DFT-PBEsol predicts that B2 BaTe (at a pressure of 3 GPa) has a κl,avg (300 K) of 3.330 W/mK and a directionally averaged lattice thermal conductivity at 300 K without isotope scattering of 3.364 W/mK.
vdW-DF-cx gives AuSnSb (No. 156) a frequency of the lowest Γ-point optical mode (negative values denote imaginary frequencies) of 96.81 cm-1.
MS-PBEl predicts that MgZrAuAg (No. 216) has a mean atomic volume of 18.7 Å^3/atom.
DFT-PBEsol gives ordered Sc0.5Ga0.5N (No. 166) a mean atomic volume of 10.3 Å^3/atom.
PET-MAD-S 1.6 (machine-learned potential) predicts that LuYTl2Te3S (No. 6) has a bulk modulus K of 31 GPa.
DFT-r2SCAN gives BaCoNiSb2 (I-4m2) a calculated density of 7.032 g/cm3, an avg. NN distance rNN of 2.746 Å, a lattice parameter a of 4.415 Å, a length of lattice vector c of 12.08 Å and a ⟨dNN⟩ (Sb site, 4-fold coordination) of 2.535 Å.
HSE06+D3 gives AlSCl (No. 156) a mean atomic volume of 23.9 Å^3/atom.
TM predicts that La6Pb3O2 (No. 139) has an enthalpy of formation of -1.47 eV per atom.
DFT (LDA) gives SnGe4SSe4 (No. 160) (-3% [0001] uniaxial strain) (remark: doubtful: it relaxed to a cell whose proportions differ from the given one's by over 8%) a mean atomic volume of 21.5 Å^3/atom.
DFT-HSE06 predicts that AgAuSn8 (C222) (+1% biaxial strain in the (100) plane) has a mean atomic volume of 25.8 Å^3/atom.
DFT-PBEsol predicts that Ni3PtAl8 (No. 221) (remark: doubtful) has a largest normal-mode wavenumber at the simulation cell's Brillouin-zone center of 371.8 cm-1.
r2SCAN+rVV10 predicts that CaFe2Al3 (No. 123) (using the CaRu2Al3 cell parameters) has a mean density of states in a window of roughly ±0.2 eV centred on EF of 0.520 states/eV per atom, a spin polarisation of the electronic states near the Fermi level of -32.04 % and a largest single-site spin moment (m_max) of 2.386 Bohr magnetons.
DFT-PBEsol gives LiBeP (No. 129) ([001] axis strained by +1.5%, remaining dimensions unchanged) an avg. NN distance rNN of 2.347 Å, a min. P–1NN distance of 2.221 Å and a largest P–ligand distance in the first coordination shell of 2.221 Å.
DFT-PBEsol predicts that Pt4GaSn (No. 123) has a mean atomic volume of 17.7 Å^3/atom.
When HZnOF (Pna21) is measured, the optical gap is 3.25 eV (298 K, indirect transition assumed in Tauc analysis, UV-Vis Tauc plot). optPBE-vdW gives HZnOF (No. 62) a calculated bandgap of 2.66 eV.
DFT-PBEsol predicts that CsCuSe (Cmcm) (-2.4% uniaxial strain along [100]) has a frequency of the lowest Γ-point optical mode (negative values denote imaginary frequencies) of 22.96 cm-1, a direction-averaged optical dielectric constant of 4.605 and a directionally averaged long-wavelength refractive index of 2.146.
DFT-r2SCAN predicts that Li6NCl3 (P-3m1) has a mean atomic volume of 14.0 Å^3/atom.
DFT-HSE06 gives Li2Nb2Se3S (No. 156) a calculated bandgap of 1.02 eV.
DFT (LDA) gives Y2RuAl (No. 123) a mean atomic volume of 20.3 Å^3/atom.
DD-RSH-CAM predicts that Ca2CdI6 (No. 12) has a calculated bandgap of 4.42 eV.
DFT-PBEsol predicts that SrBi2HfO6 (No. 146) (at a pressure of 4 GPa) has a mean atomic volume of 14.8 Å^3/atom.
optB88-vdW gives RbAlSe2 (No. 140) a calculated bandgap of 2.87 eV.
RPA@r2SCAN gives BaAu2SnTe2Se2 (No. 5) an enthalpy of formation of -0.69 eV per atom.
DFT-PBEsol gives TiTaIr2 (Pm) a mean atomic volume of 15.4 Å^3/atom.
DFT-HSE06 predicts that CaFeOS (P21) (+2.4% biaxial strain in the (100) plane) has a lattice parameter a of 3.720 Å, a b-axis length of 5.903 Å, a length of lattice vector c of 7.003 Å, a calculated density of 3.242 g/cm3, an avg. NN distance rNN of 2.157 Å and a min. Ca–1NN distance of 2.313 Å.
DD-RSH-CAM predicts that Ca2PtSe (P4/mmm) has a calculated smallest direct gap of 1.673 eV.
DFT-HSE06 predicts that gamma′-Co3Al has a calculated bandgap of 0.00 eV.
DFT-r2SCAN predicts that TiAgZn (No. 187) has a calculated density of 7.719 g/cm3, an avg. NN distance rNN of 2.636 Å, a lattice parameter a of 4.488 Å, a length of lattice vector c of 2.727 Å and a ⟨dNN⟩ (Ti site, 14-fold coordination) of 2.899 Å.
evGW0@r2SCAN gives Cd3BeS3Te (No. 160) a calculated smallest direct gap of 2.228 eV.
DFT-r2SCAN predicts that ordered Ga0.25Al0.75N (No. 12) ((001) in-plane biaxial strain of -3%, no out-of-plane cell relaxation) has an avg. NN distance rNN of 1.976 Å, a min. N–1NN distance of 1.961 Å and a largest N–ligand distance in the first coordination shell of 2.061 Å.
DFT-PBEsol predicts that ZnIn2Se4 (No. 111) has a mh* (harmonic average over directions) of 0.255 m₀, a Voigt–Reuss–Hill shear modulus of 20.21 GPa, a Hill Young's modulus EH of 51.59 GPa, a C11 of 54.50 GPa and a C12 of 30.26 GPa.
DFT-r2SCAN gives WSi5C6 (P3m1) an enthalpy of formation of -0.14 eV per atom.